Simulation summary

formula  space group  case  theory  remark  result
Al12 Rh1 Ru1  Amm2, No. 38  neutral interstitial Rh (Rh_{i}), supercell size: 28 atoms  DFT-HSE06  -  density of states within about 0.4 eV of the Fermi level 0.262 states/eV per atom
Ba1 Sr4 Zn1  P4/mmm, No. 123  Al at the Zn position (Al_{Zn}), on 1 of 4 sublattice sites  r2SCAN+SOC  -  density of states within about 0.4 eV of the Fermi level 1.142 states/eV per atom
FeCoPd2AsP  I212121  -  DFT-r2SCAN  -  density of states within about 0.4 eV of the Fermi level 0.664 states/eV per atom; shear modulus (Hill average) 51.01 GPa; Young's modulus (Hill average) 139.5 GPa; energy of mixing from FeCoPd2P2 and FeCoPd2As2 in the P-4m2 structure 27.85 meV/atom; Poisson's ratio (Hill average) 0.368; longitudinal speed of sound in a polycrystal 5.178 km/s
N3 W2  P63/mmc, No. 194  Nb at the W position (Nb_{W}), on 1 of 16 sublattice sites  MS-PBEl  -  density of states within about 0.4 eV of the Fermi level 0.368 states/eV per atom
Nb8 Ta1  I4/mmm, No. 139  -  DFT-r2SCAN  -  density of states within about 0.4 eV of the Fermi level 1.356 states/eV per atom
Ga1 La1 Pd4  Cmmm, No. 65  Zn at the Ga position (Zn_{Ga}), on 1 of 6 sublattice sites  HSEsol  -  density of states within about 0.4 eV of the Fermi level 0.255 states/eV per atom
Cs1 Fe2 P1 Sb1  Cmcm, No. 63  -  PBEsol+SOC  -  density of states within about 0.4 eV of the Fermi level 0.857 states/eV per atom; largest spin moment on one atom 0.729 μB; largest orbital moment on one atom, in size 0.024 μB
Ca4 O11 Ti4  Pm, No. 6  -  DFT-r2SCAN  -  density of states within about 0.4 eV of the Fermi level 0.281 states/eV per atom; spin polarisation near the Fermi level -2.40 %; largest spin moment on one atom 0.135 μB
Pd1 Ru5 Zr6  C2/m, No. 12  -  DFT-PBEsol  -  density of states within about 0.4 eV of the Fermi level 0.580 states/eV per atom
Cu15In4  P4/mmm  Pt substituting for Cu (site 2 of 6), 3.33% Pt  DFT-r2SCAN  -  density of states within about 0.4 eV of the Fermi level 0.308 states/eV per atom
Ga1 Rh1 Zr1  P-62m, No. 189  Sc at the Zr position (Sc_{Zr}), 16.7% Sc-doped  AM05  doubtful: the cell's symmetry or starting geometry may have kept it from a lower structure  density of states within about 0.4 eV of the Fermi level 0.630 states/eV per atom
Al5 Nb1 Ru6  Immm, No. 71  -  r2SCAN+SOC  -  density of states within about 0.4 eV of the Fermi level 0.625 states/eV per atom
Ag2 As1 S4 Zn1  I-4, No. 82  Se at the As position (Se_{As}), on 1 of 4 sublattice sites  DFT-HSE06  doubtful: the cells may differ in a second way, such as a distortion that only some of them made, so their differences needn't come from the stated change  density of states within about 0.4 eV of the Fermi level 0.144 states/eV per atom
In1 Pd3  Pmmn, No. 59  -  DFT-PBEsol  -  density of states within about 0.4 eV of the Fermi level 0.535 states/eV per atom
Ir3Ge  I4/mcm  Ru substituting for Ir (12-fold site), 4.17% Ru  DFT-PBEsol  -  density of states within about 0.4 eV of the Fermi level 0.689 states/eV per atom
Au2In3  P-3m1  -  vdW-DF3-opt2  -  density of states within about 0.4 eV of the Fermi level 0.380 states/eV per atom
Sc6ZnSb2  P-62m  Hf substituting for Sc (12-fold site), 16.7% Hf  DFT-r2SCAN  -  density of states within about 0.4 eV of the Fermi level 1.121 states/eV per atom
Co5 Fe4  I4/mmm, No. 139  -  DFT-r2SCAN  -  density of states within about 0.4 eV of the Fermi level 0.563 states/eV per atom; spin polarisation near the Fermi level -53.53 %; largest spin moment on one atom 2.986 μB
Ba1 Cu2 Ni1  R3m, No. 160  -  SOGGA  -  density of states within about 0.4 eV of the Fermi level 0.602 states/eV per atom
Hf4 S3 Se3 Te2  P3m1, No. 156  -  HSE06+D3(BJ)  -  density of states within about 0.4 eV of the Fermi level 0.127 states/eV per atom
Ba3Sr  P-6m2  -  DFT-r2SCAN  -  density of states within about 0.4 eV of the Fermi level 1.684 states/eV per atom
Mn4Fe4PdPtNi2  Cm  -  DFT-r2SCAN  -  density of states within about 0.4 eV of the Fermi level 0.862 states/eV per atom; spin polarisation near the Fermi level -37.46 %; largest spin moment on one atom 3.422 μB
TiMoSe3Te  P3m1  -  optB88-vdW  -  density of states within about 0.4 eV of the Fermi level 0.401 states/eV per atom
Ag1 La2 Pd4 Sb3  P-4m2, No. 115  neutral vacancy on the Sb sublattice (V_{Sb}) (4-fold site), supercell size: 30 atoms  DFT-r2SCAN  -  density of states within about 0.4 eV of the Fermi level 0.496 states/eV per atom
Ti5Mo3  Pmm2  Ta substituting for Ti (site 1 of 4), 1 in 20  DFT-r2SCAN  -  density of states within about 0.4 eV of the Fermi level 1.321 states/eV per atom
Ag1 La1 Pt4  F-43m, No. 216  Cu at the Pt position (Cu_{Pt}), on 1 of 16 sublattice sites  DFT-r2SCAN  -  density of states within about 0.4 eV of the Fermi level 0.567 states/eV per atom
Al8 Ca1 Mn4  I4/mmm, No. 139  -  DFT-HSE06  not the ground state; doubtful  density of states within about 0.4 eV of the Fermi level 0.383 states/eV per atom
Ga1 Mn2 Mo1  P4/mmm, No. 123  -  DFT (LDA)  -  density of states within about 0.4 eV of the Fermi level 1.125 states/eV per atom; largest spin moment on one atom 0.000 μB
P3 S4 Y8  C2/m, No. 12  neutral vacancy on the S sublattice (V_{S}) (site 3 of 3), supercell size: 30 atoms  HSE12s  -  density of states within about 0.4 eV of the Fermi level 0.365 states/eV per atom
Ge2 Nb5 Sb1  I4/mcm, No. 140  neutral Sb-on-Nb antisite defect (Sb_{Nb}) (11-fold site), supercell size: 32 atoms  DFT-PBEsol  doubtful: it relaxed to a cell whose proportions differ from the given one's by over 8%  density of states within about 0.4 eV of the Fermi level 0.556 states/eV per atom
Ge4 La1 Rh6  P-6m2, No. 187  -  rev-vdW-DF2  -  density of states within about 0.4 eV of the Fermi level 0.423 states/eV per atom
delafossite PtCoO2  -  In at the Co position (In_{Co}), on 1 of 7 sublattice sites  DFT-PBEsol  -  density of states within about 0.4 eV of the Fermi level 0.260 states/eV per atom